Calculated properties

SnGeTe3 (P-31m) (at 600 K) was studied in r2SCAN+rVV10, where its median group velocity of heat-carrying phonons along the direction of highest thermal conductivity equals 1.1 km s⁻¹ and its τ_median of heat carriers along the axis of largest κ equals 7.3 ps.
Within r2SCAN+rVV10, the cesium zirconium selenide Cs2ZrSe3 (Cmcm, #63) is found to have a specific heat at constant volume at 298 K of 0.244 J/(g K).
Conduction electrons in MgGe2O5 (C2/c, #15) was studied in HSE06 + SOC, where its maximum power factor divided by relaxation time at 300 K equals 2.3 ×10¹⁰ W/(m K² s), its maximum power factor divided by relaxation time at 600 K equals 6.6 ×10¹⁰ W/(m K² s) and its maximum power factor divided by relaxation time at 900 K equals 12 ×10¹⁰ W/(m K² s).
the strontium iron oxide Sr2FeO3 (Immm, #71) (for T = 600 K) was studied in r2SCAN+U, where its cubic anharmonic force as a percentage of the harmonic force at classical thermal displacements equals 23, its percentage share of four-phonon interactions in the scattering of heat-conducting phonons equals 12 and its off-diagonal contribution to lattice thermal conductivity in percent equals 12.